Computed values

## gas-phase reaction AuMe3(PMe3) + NH3 → AuMe2(NH2)(PMe3) + CH4
PBE0-D3(BJ) results
remark: not checked against measurements; the barrier from the reactants' complex may be much higher
H<sub>TS</sub> − ΣH(separated reactants) at 298 K, one step: 165.6 kJ/mol
ΔS^‡ of the elementary step at 298 K and 1 bar, vs. separated reactants: -146 J/(mol K)

## reaction of SiH<sub>2</sub>I<sub>2</sub> with N<sub>2</sub>H<sub>4</sub> to form SiH<sub>2</sub>INHNH<sub>2</sub> and HI in the gas phase
PW6B95-D3(BJ)//ωB97X-D3(BJ) results
remark: the same calculation in ωB97M-V missed its lab check on activation energies; the saddle lies below the separated products
enthalpy of the singlet transition state relative to the separated reactants at 298 K: 12.7 kJ/mol

## gas-phase reaction RuO4 + Si(CH3)(OSiH3)3 → RuO3(OSi(OSiH3)3)(CH3), second reactant: a molecular model of a methyl; surface modeled: a low-k organosilicate
r²SCAN-D4//ωB97X-D3(BJ) results
remark: not checked against measurements; spin-contaminated
enthalpy of the singlet transition state relative to the separated reactants at 298 K: 213.3 kJ/mol

## the gas-phase ligand exchange MoO2F2 + SiH2Cl2 → MoH(O)2F + SiHCl2F
PW6B95-D3(BJ)//ωB97X-D3(BJ) results
remark: not checked against measurements
enthalpy of the singlet transition state relative to the separated reactants at 298 K: 56.9 kJ/mol

## gas-phase reaction GaEt3 → GaHEt2 + C2H4
ωB97M-V//PBE0-D3(BJ) results
remark: this method missed its lab check
ΔH‡_298K for a single step: 141.6 kJ/mol
single-step Gibbs free energy barrier at 298 K and 1 bar: 148 kJ/mol
single-step Gibbs free energy barrier at 500 K and 1 bar: 150 kJ/mol
single-step Gibbs free energy barrier at 700 K and 1 bar: 151 kJ/mol

## gas-phase silylation MoH2Cp2 + SiH4 → MoH2(SiH3)Cp + CpH
r²SCAN-D4//ωB97X-D3(BJ) results
remark: not checked against measurements; the saddle lies below the separated products; part of the path wasn't followed, so the barrier may be higher
enthalpy of the singlet transition state relative to the separated reactants at 298 K: 151.2 kJ/mol

## ligand redistribution RuCl₂(CO)₃(g) + Si₂H₆(g) → RuHCl(CO)₃(g) + SiH₃SiH₂Cl(g)
ωB97M-V//ωB97X-D3(BJ) results
remark: not checked against measurements
enthalpy of the singlet transition state relative to the separated reactants at 298 K: -62.2 kJ/mol

## gas-phase reaction VO(OiPr)3 → V(O)H(OiPr)2 + Me2CO
r²SCAN-D4//PBE0-D3(BJ) results
remark: not checked against measurements
ΔH‡_298K for a single step: 199.2 kJ/mol

## gas-phase reaction HCHO → CO + H2
ωB97M-V//PBE0-D3(BJ) results
remark: this method missed its lab check on main-group barriers
activation enthalpy ΔH‡ at 298 K, one step: 342.7 kJ/mol

## gas-phase reaction WCl5 + Si(OOH)(OSiH3)3 → W(OOSi(OSiH3)3)Cl4 + HCl, second reactant: a molecular model of a hydroperoxide; surface modeled: silica
ωB97M-V//ωB97X-D3(BJ) results
remark: not checked against measurements; strong spin-orbit coupling is left out
doublet TS enthalpy relative to isolated reactants (T = 298 K): 3.7 kJ/mol

## gas-phase reaction La(NEt2)3 + NH3 → La(NH2)(NEt2)2 + HNEt2
r²SCAN-D4//PBE0-D3(BJ) results
remark: not checked against measurements; the saddle lies below the separated products; the reactants first form a complex; the barrier from the reactants' complex may be much higher
H<sub>TS</sub> − ΣH(separated reactants) at 298 K, one step: -43.5 kJ/mol

## gas-phase reaction SiCl3(CH2CH2CH3) + Si(O)(OSiH3)3 → SiCl3(CH2CHCH3) + Si(OH)(OSiH3)3, second reactant: a molecular model of a non-bridging oxygen, which is an Si-O radical; surface modeled: silica
ωB97M-V//ωB97X-D3(BJ) results
remark: not checked against measurements; a lower saddle may exist
doublet TS enthalpy relative to isolated reactants (T = 298 K): -21.8 kJ/mol

## gas-phase reaction InMe2(NMe2) → InHMe2 + MeN=CH2
CCSD(T)//PBE0-D3(BJ) results
remark: not checked against measurements
ΔH‡_298K for a single step: 142.8 kJ/mol

## silylation channel of the gas-phase MoO<sub>2</sub>Cl<sub>2</sub> + SiH<sub>4</sub> reaction leading to MoO<sub>2</sub>(SiH<sub>3</sub>)Cl + HCl
PW6B95-D3(BJ)//ωB97X-D3(BJ) results
remark: not checked against measurements
enthalpy of the singlet transition state relative to the separated reactants at 298 K: 159.0 kJ/mol

## ligand redistribution ZrCl<sub>4</sub>(g) + SiH(CH<sub>3</sub>)<sub>3</sub>(g) → ZrHCl<sub>3</sub>(g) + SiCl(CH<sub>3</sub>)<sub>3</sub>(g)
ωB97M-V//ωB97X-D3(BJ) results
remark: not checked against measurements
enthalpy of the singlet transition state relative to the separated reactants at 298 K: 89.1 kJ/mol

## gas-phase reaction Si(CH3)3(OCH3) + HOSiH2OSiH2OH → Si(CH3)3(OSiH2OSiH2OH) + CH3OH, path: proton relay through the neighboring OH; second reactant: a molecular model of a pair of neighbouring silanols; surface modeled: silica
ωB97M-V//ωB97X-D3(BJ) results
remark: not checked against measurements; the direct proton transfer may be lower
enthalpy of the singlet transition state relative to the separated reactants at 298 K: 108.4 kJ/mol

## reaction of BCl<sub>3</sub> with H<sub>2</sub>O<sub>2</sub> to form BCl<sub>2</sub>OOH and HCl in the gas phase
CCSD(T)//ωB97X-D3(BJ) results
remark: the same calculation in ωB97M-V missed its lab check on activation energies
enthalpy of the singlet transition state relative to the separated reactants at 298 K: 53.8 kJ/mol

## gas-phase reaction CoCp(C2H4)2 + NH3 → Co(NH2)(C2H4)2 + CpH
ωB97M(2)//ωB97M-V results
remark: not checked against measurements; far from the other functionals; the products need a change of spin; the barrier from the reactants' complex may be much higher
H<sub>TS</sub> − ΣH(separated reactants) at 298 K, one step: 364.5 kJ/mol

## gas-phase reaction MoCl5 + cyclo[NHSiH2NHSiH2] → Mo(NHSiH2NHSiH2Cl)Cl4, second reactant: a molecular model of a silazane ring of two Si; surface modeled: silicon nitride
PW6B95-D3(BJ)//ωB97X-D3(BJ) results
remark: not checked against measurements; a structure keeps a stray imaginary mode
doublet TS enthalpy relative to isolated reactants (T = 298 K): -58.4 kJ/mol

## gas-phase reaction TaCl5 + H2S → TaCl4(SH) + HCl
ωB97M-V//PBE0-D3(BJ) results
remark: not checked against measurements; the barrier from the reactants' complex may be much higher
H<sub>TS</sub> − ΣH(separated reactants) at 298 K, one step: 29.3 kJ/mol
G<sub>TS</sub> − ΣG(separated reactants) at 298 K and 1 bar, one step: 74 kJ/mol
G<sub>TS</sub> − ΣG(separated reactants) at 500 K and 1 bar, one step: 103 kJ/mol
G<sub>TS</sub> − ΣG(separated reactants) at 700 K and 1 bar, one step: 132 kJ/mol

## gas-phase reaction Si(CH3)3(OCH(CH2N(CH3)2)(CH3)) → CH3CHCHN(CH3)CH3 + Si(CH3)3(OH)
ωB97M(2)//PBE0-D3(BJ) results
remark: the same calculation in ωB97M-V missed its lab check on main-group barriers
activation enthalpy ΔH‡ at 298 K, one step: 261.9 kJ/mol

## gas-phase reaction AsH2(OiPr) → AsH2(OH) + propene
ωB97M(2)//PBE0-D3(BJ) results
remark: not checked against measurements
ΔH‡_298K for a single step: 251.1 kJ/mol

## the gas-phase protolysis Ru(C2H5)Cp(CO)2 + CH3OH → Ru(C2H5)(CH3O)(CO)2 + CpH
r²SCAN-D4//ωB97X-D3(BJ) results
remark: the same calculation in ωB97M-V missed its lab check on activation energies; the saddle lies below the separated products; part of the path wasn't followed, so the barrier may be higher
enthalpy of the singlet transition state relative to the separated reactants at 298 K: 99.1 kJ/mol

## gas-phase reaction Zr(vinyl)(OMe)3 → ZrH(OMe)3 + C2H2
CCSD(T)//PBE0-D3(BJ) results
remark: not checked against measurements
ΔH‡_298K for a single step: 192.0 kJ/mol